Computed values

DFT (PBE) predicts that ZrHfN (P3m1) has a density of 9.77 g/cm³, an energy above competing phases of 23 meV/atom, a cohesive energy of 7.16 eV/atom and a states at Fermi level of 1.02 per eV per atom.
DFT (r2SCAN) predicts that HgAg (P-6m2) has a density of 12.84 g/cm³, a cohesive energy of 1.62 eV/atom and a states at Fermi level of 0.281 per eV per atom.
DFT (r2SCAN) gives Mg5Pd (P4/mmm) a density of 3.12 g/cm³, an energy above competing phases of 52 meV/atom, a cohesive energy of 2.34 eV/atom and a states at Fermi level of 0.38 per eV per atom.
DFT (r2SCAN) gives AlTi2ZrH (P4/mmm) a density of 4.82 g/cm³, a cohesive energy of 4.59 eV/atom and a states at Fermi level of 0.676 per eV per atom.
DFT (r2SCAN) predicts that Al6GaAg (P-6m2) has a density of 4.34 g/cm³, an energy above competing phases of 29 meV/atom, a cohesive energy of 3.39 eV/atom and a states at Fermi level of 0.33 per eV per atom.
vdW-DF3-opt2 gives W2LiN4H3 (R3m) a density of 8.23 g/cm³ and an energy above competing phases of 26 meV/atom.
r²SCAN+rVV10 predicts that demicheleite-(I) (bismuth sulfoiodide) has a density of 6.41 g/cm³, an energy above competing phases of 53 meV/atom and a cohesive energy of 2.81 eV/atom. Experiment gives BiSI (Pnma) a density of 6.87 g/cm³ (298 K, X-ray).
DFT (r2SCAN) gives ordered Zr0.5Ti1.5As (P4/mmm) a density of 6.31 g/cm³, an energy above competing phases of 20 meV/atom, a cohesive energy of 5.25 eV/atom and a states at Fermi level of 0.50 per eV per atom.